Computed values

YZnIn [P-6m2]
functional: DFT-r2SCAN
wavelength at the reflectance minimum: 590 nm
minimum reflectance of the dip: 42 %

BaIn(BO3)F2 [P6_3/m]
functional: DFT-r2SCAN
Ba-site V_zz: -3.84 ×10²¹ V/m²
Ba quadrupolar asymmetry parameter η_Q: 0.00
Ba quadrupolar coupling constant C_Q (absolute value): 21.9 MHz
highest nuclear quadrupole resonance frequency of barium: 11.0 MHz
In-site V_zz: 5.12 ×10²¹ V/m²
In quadrupolar asymmetry parameter η_Q: 0.00

Mg3PdAu2Ga3 [P-62m]
functional: DFT-r2SCAN
Pd quadrupolar coupling constant C_Q (absolute value): 72.5 MHz
highest nuclear quadrupole resonance frequency of palladium: 21.7 MHz
Ga-site V_zz: 4.05 ×10²¹ V/m²
Ga quadrupolar asymmetry parameter η_Q: 0.56
Ga quadrupolar coupling constant C_Q (absolute value): 16.8 MHz
highest nuclear quadrupole resonance frequency of gallium: 8.80 MHz

Zr2CoPt3Si4 [P-4m2]
functional: DFT-r2SCAN
Fermi-level DOS projected onto Zr 4d orbitals (per eV per Zr atom): 0.25
Fermi-level DOS projected onto Co 3d orbitals (per eV per Co atom): 0.22
Fermi-level DOS projected onto Pt 5d orbitals (per eV per Pt atom): 0.066
Fermi-level DOS projected onto Si 3p orbitals (per eV per Si atom): 0.087

cesium phosphate (Cs3PO4) [Pnma]
functional: DFT-r2SCAN
formation enthalpy: -2.3 eV/atom
experiment: formation enthalpy -1909 kJ/mol (298 K)

cerium ditelluride (CeTe2) [P4/nmm]
functional: r2SCAN+rVV10
Fermi-level DOS projected onto Ce 5d orbitals (per eV per Ce atom): 0.069
Fermi-level DOS projected onto Ce 4f orbitals (per eV per Ce atom): 0.22
Fermi-level DOS projected onto Te 5s orbitals (per eV per Te atom): 0.008
Fermi-level DOS projected onto Te 5p orbitals (per eV per Te atom): 0.16

Sc4Os7Ge6 [Im-3m]
functional: DFT-r2SCAN
magnetisation μ_0M: 0.052 T
degree of spin polarisation at the Fermi energy: -12 %

ScCoC [C2/m]
functional: DFT-r2SCAN
formation enthalpy: -0.3 eV/atom

CeThSe2 [I4_1/amd]
functional: r2SCAN+rVV10
abs(m_spin) on Ce (SOC): 0.99 μ_B

MnRu4Al3 [Pmmm]
functional: DFT-r2SCAN
manganese site moment: 3.23 μ_B

KMnP [P4/nmm]
functional: DFT-HSE06
calculated smallest direct gap: 2.05 eV

Sc3Ag2Zn7 [R-3m]
functional: DFT-r2SCAN
Im ε_inter at ħω = 0.5 eV: 89
Im ε_inter at ħω = 0.75 eV: 49
Im ε_inter at ħω = 1 eV: 29
Im ε_inter at ħω = 1.25 eV: 19
Im ε_inter at ħω = 1.5 eV: 13
Im ε_inter at ħω = 2 eV: 8.2

VW7 [P4/mmm]
functional: DFT-r2SCAN
average volume of vanadium atoms by Bader partitioning: 10.1 Å3
average volume of tungsten atoms by Bader partitioning: 16.4 Å3

MnNbVSe4 [Cm]
functional: DFT-HSE06
calculated E_g: 0.5 eV

K2TlTeS [P2_1/m]
functional: r2SCAN+rVV10
formation enthalpy: -0.9 eV/atom

Na4PaF10 [P4/m]
functional: r2SCAN shifted to the HSE06 gap
E_onset (direct absorption, α = 1/μm): 4.60 eV
calculated energy difference ΔE (absorption onset minus band gap): 0.72 eV
E_onset (direct absorption, α = 10/μm): 4.75 eV
α_direct at λ = 589 nm: 0.00 per μm
maximum theoretical PV efficiency for a 0.5-micrometer-thick absorber (direct absorption only): 0.0 %